Calculated properties

1. K2MnP4O12 in Cc: r2SCAN+U volume 14.1 A^3/atom